{"compound": "Hf2Ti2N3", "space_group": "C2/m", "system": "(0 0 1) surface, 15.2 Å film", "method": "r2SCAN+rVV10+SOC", "work function [eV]": 3.56}
{"compound": "UAsTe", "space_group": "P4/nmm", "system": "(1 0 0) surface, 10.2 Å film", "method": "LDA", "work function [eV]": 4.45}